La3MgO in Pm-3m
functional: r2SCAN+rVV10
E_f: -1.33 eV atom⁻¹

CsO9U3 in P6/mmm, no. 191
functional: r²SCAN
remark: the magnetic order is undecided
maximum on-site magnetic moment: 0.30 μB
μ_0M_s: 0.05 T
modulus of the electron spin polarization P(E_F): 100 %
magnetic energy difference ΔE = E_other − E_FM (lowest-energy other order): 0.0 meV per magnetic atom

Zr2AlC MAX phase in P63/mmc, dilute Mg solute
functional: r²SCAN
enthalpy of solution of Mg substituting for Al at the solubility limit: 0.38 eV
relaxation volume of Mg on the Al site: 5.1 Å³

Cd3CoSe16Zn12 in I-43m, no. 217
functional: r²SCAN
E_f: -0.79 eV atom⁻¹

K2SnTe4Zn in I-42m, no. 121
functional: the study of doping limits (r2SCAN, against HSE06's band edges)
n-type doping limit (E_CBM − E_F): 0.071 eV

In3ZnZr2(116) surface in I4_1md, no. 109
functional: r²SCAN
remark: on the first side of (116), next to Zr
E_a(NH3* dissociation, r2SCAN): 0.98 eV
E_TS for NH3 dissociation in r2SCAN: -0.179 eV

Ir3Si5 in P2_1/c, no. 14, interstitial Mn (Mn(i))
functional: r2SCAN, against HSE06's band edges
donor depth below E_c: 0.48 eV
acceptor ionization energy: 1.02 eV
min(E_T − E_V, E_C − E_T) for the deepest defect level: 0.70 eV

CaMgS2 in R-3m, no. 166
functional: an estimate of Ce³⁺'s light (r2SCAN+U ΔSCF and a learned potential's force constants)
estimated Stokes shift for trivalent cerium: 0.16 eV
estimated FWHM of each of the two Ce³⁺ emission bands at 300 K: 157 meV

RbCuF4 in I4/mcm
functional: r2SCAN+U
magnetic moment: 0.00 μB per atom

In2TeS4 in I4/m
functional: a fit to the RPA's screening (on r2SCAN's bands)
range-separation parameter μ: 1.22 Å⁻¹

N3TaZr in Pnma, no. 62
functional: r²SCAN
E_f: -1.45 eV atom⁻¹

Sr3(BO3)As in P63/mmc
functional: r²SCAN
separation between the STH level and the top of the valence band: 0.66 eV
E_ST (hole): 0.19 eV

Al2Mg2Se3Te2(0001) surface in P-3m1, no. 164
functional: r2SCAN+rVV10
E_vac − E_VBM: 5.37 eV

OsS24Ti7 in Cm, no. 8
functional: r2SCAN+rVV10
magnetic moment: 0.00 μB per atom

Au2Ga2In in P6_3/mmc, no. 194, neutral vacancy on the Ga sublattice (VGa)
functional: r²SCAN
vacancy-induced change in total magnetic moment: 0.00 μB

AuPd4(001) surface in Immm, no. 71
functional: r²SCAN
work function: 5.19 eV